HSE03 predicts that C₆H₆GaIO₂ (P1̄) (remark: doubtful) has an orientationally averaged effective hole mass (harmonic average) of 4.224 m_0.
r2SCAN meta-GGA predicts that Ag₂ZnSiSSe₃ (Cm) (remark: doubtful) has an orientationally averaged effective hole mass (harmonic average) of 0.575 m_0.